Computed values

When a Zn atom (bonded to 4 O; 3.01 Å from the defect) at an O vacancy (charge +2; the missing O was bonded to 3 In; nearest metals In at 2.1 Å, In at 2.2 Å, In at 2.2 Å, Zn at 3.0 Å and In at 3.2 Å) in InGaZnO$_{4}$ in the amorphous phase is calculated with DFT-r2SCAN (remark: such values missed their lab check; a learned potential made the glass), the ⁶⁷Zn NQCC (C_Q) is 24.9 MHz and the electric-field-gradient (EFG) asymmetry η is 0.46.